When Ni on Sn's site in rutile SnO2 (P42/mnm) (net spin 1 μB at charge +1 and 0 μB at charge 0) is calculated with DD-r2SCAN, the (0/1+) CTL above the VBM is 1.03 eV and the donor ionization energy (0/1+) is 2.96 eV.
When the gas-phase reaction Cu(Me-amd) + NH$_2$ → Cu(CH$_3$NC(CH$_2$)NCH$_3$) + NH$_3$ (Me-amd: N,N'-dimethylacetamidinate) is calculated with transition-state theory with Eckart tunneling on ωB97M-V//ωB97X-D3(BJ) (remark: not checked against measurements; overstated, as the saddle lies below the reactants; the pair may be trapped as a complex), the log10 P$_{rxn}$ (per collision, T = 100 °C, high-pressure limit) is -5.3, the log10 P$_{rxn}$ (per collision, T = 200 °C, high-pressure limit) is -5.4, the log10 P$_{rxn}$ (per collision, T = 300 °C, high-pressure limit) is -5.5 and the log10 P$_{rxn}$ (per collision, T = 400 °C, high-pressure limit) is -5.5.
We ran DD-r2SCAN on substitutional C on the O site complexed with substitutional La on the Hf site in HfO$_2$ (hafnium oxide) (Pca2$_1$, No. 29) (lowest formation energy configuration for each q) (remark: not checked against measurements) and found that its relaxation volume for q = +1, E$_F$ at the VBM is 16.4 Å^3, its relaxation volume in charge state +1 with the Fermi level at the conduction band minimum is 18.2 Å^3, its strain derivative of the defect formation energy, dE_f/dε, for biaxial tension in the (001) plane, q = +1, E$_F$ at the VBM is -440 meV/% and its slope of defect formation energy vs. tensile strain, uniaxial stress along [100], charge +1, Fermi level at the valence band edge is -271 meV/%.
We ran DD-PBE0 on HSE06 geometries on substitutional S on the O site complexed with substitutional Sn on the Si site in alpha-quartz silica (charge -1, spin 1/2, about C1 symmetry, nucleus: O with 2 Si at 1.61 Å, 3.33 Å from the atom with the most spin) and found that its isotropic hyperfine interaction with the oxygen-17 nucleus is -18.9 MHz, its anisotropic part b of the ¹⁷O hyperfine interaction (A∥ = a$_{iso}$ + 2b) is -1.80 MHz, its eQV_zz/h at the ¹⁷O nucleus is -5.54 MHz and its ∫(ρ↑ − ρ↓) dV over the atom's Voronoi cell is 0.036 electrons.
We ran HSE06 (relaxed in HSE06) on an O vacancy in amorphous Ga-Sn oxide (Ga:Sn = 1:1) (mean over sites, Fermi level at the conduction band minimum, against ½O2) (remark: a learned potential made the glass; not checked against measurements; some of its traps are shallow in r2SCAN, and may ionise in a larger cell; at some sites another trap is over 1 eV lower) and found that its energy of formation for charge state 0 is 3.17 eV.
When substitutional Al on the Zr site complexed with an O vacancy defect in monoclinic zirconia (P2$_1$/c, No. 14) (charge +2, spin 1/2, on the O site with 3 Zr at a mean 2.09 Å, about C1 symmetry, nucleus: O with 3 Zr at 2.07 to 2.16 Å, 2.76 Å from the atom with the most spin) is calculated with DD-PBE0 on HSE06 geometries, the isotropic hyperfine interaction with the oxygen-17 nucleus is -5.83 MHz, the anisotropic part b of the ¹⁷O hyperfine interaction (A∥ = a$_{iso}$ + 2b) is -3.70 MHz, the eQV_zz/h at the ¹⁷O nucleus is -0.86 MHz and the ∫(ρ↑ − ρ↓) dV over the atom's Voronoi cell is 0.020 electrons.
We ran PBEsol on TaC (tantalum carbide) (Fm-3m, No. 225) (shear plane (111), shear direction [11-2], remaining stresses zero) and found that its τ$_{true}$ at shear strain γ = 1.4% is 3.78 GPa, its τ$_{true}$ at shear strain γ = 3.5% is 9.37 GPa, its τ$_{true}$ at shear strain γ = 7% is 17.8 GPa and its τ$_{true}$ at shear strain γ = 10.5% is 26.2 GPa.
When intact adsorbed Br2 on clean α-Al$_2$O$_3$(0001) (surface coverage 0.73 nm⁻²) is calculated with r2SCAN on r2SCAN+rVV10 geometries, the vacuum level with the adsorbate relative to that of the adsorbate-free surface is 0.11 eV.
When perovskite BaTiO$_3$ where K substitutes for 4 Ba and Nb substitutes for 4 Ti, per 8 formula units (single SQS, fully relaxed, space group Cc, pseudocubic a ≤ b ≤ c) is calculated with PBEsol (remark: not checked against measurements; the cell is polar, so this may be a frozen ferroelectric's response; includes local shifts around the defects), the P$_{ionic}$ from formal oxidation states is 13.3 μC/cm2.
We ran r2SCAN-D4/SMD//B3LYP-D4 on the aqueous cleavage of the Ge-Ge bond of GeH2-Ge on an edge of a ten-atom cage cut from germanium and capped with H, as on a (100) face (a cluster model of germanium) by F⁻ (3 further explicit waters, etchant at 1 mol/L, direct path with no adduct) (remark: this method missed its lab check; ωB97M-V's barriers for Ge and SiGe are far above those from measured etch rates) and found that its activation free energy at 25 °C (largest rise from the reactants or any earlier minimum) is 142.2 kJ mol⁻¹ and its decadic logarithm of the Eyring–Polanyi rate per bond in s⁻¹ at 25 °C with etchant at 1 mol dm⁻³ is -12.1.
We ran LAK on r2SCAN+rVV10 geometries on 2H-stacked WS$_2$ (P63/mmc) in which nitrogen substitutes for 1% of the sulfur atoms (impurity density 3.7×10²⁰ cm⁻³) (neutral dopants periodically arranged in the layered bulk, cell fixed to the undoped r2SCAN+rVV10 one, spin-orbit interaction omitted) (remark: the same calculation in HSE06 missed its lab check) and found that its optical mass for E ∥ c in the rigid-band model of the undoped crystal at matched hole density is 0.753 m_0 and its optical effective mass perpendicular to the c axis of the undoped host in the rigid-band approximation at the same hole concentration is 0.665 m_0.
When interstitial W in wurtzite GaN (P63mc) (charge +2, spin 1, about Cs symmetry) is calculated with HSE06, the sum of Ga atomic spin populations is 0.13 electrons, the sum of N atomic spin populations is 0.39 electrons and the sum of W atomic spin populations is 1.48 electrons.
We ran transition-state theory with Eckart tunneling on PW6B95-D3(BJ)//ωB97X-D3(BJ) on the gas-phase abstraction Nb(CH3)3Cl2 + O → Nb(CH2)(CH3)2Cl2 + OH (remark: not checked against measurements; the pair may be trapped as a complex) and found that its log₁₀ of the rate coefficient in cm³ molecule⁻¹ s⁻¹ at 100 °C in the high-pressure limit is -11.9, its log₁₀ of the rate coefficient in cm³ molecule⁻¹ s⁻¹ at 200 °C in the high-pressure limit is -11.7, its log₁₀ of the rate coefficient in cm³ molecule⁻¹ s⁻¹ at 300 °C in the high-pressure limit is -11.6 and its log₁₀ of the rate coefficient in cm³ molecule⁻¹ s⁻¹ at 400 °C in the high-pressure limit is -11.4.
When a substitutional W dopant in diamond (carbon) (total spin moment of 1 μB in the -1 charge state and 0 μB in the -2 charge state, with a metastable structure in the -1 charge state) is calculated with HISS (remark: this method missed its lab check), the (2-/1-) CTL above the VBM is 3.59 eV and the (2-/1-) CTL below the CBM is 2.43 eV.
When the gas-phase oxidative addition MoI4 + CH3OH → MoH(CH3O)I4 is calculated with ωB97X-D3(BJ), the charge on the molybdenum centre in the product by Hirshfeld partitioning is 0.47 e.
When gallium in place of an titanium atom in amorphous TiN (sample mean, one value per site) is calculated with PBEsol on r2SCAN geometries (remark: not checked against measurements; a learned potential made the glass), the substitutional energy with respect to bulk gallium and bulk titanium is 3.42 eV.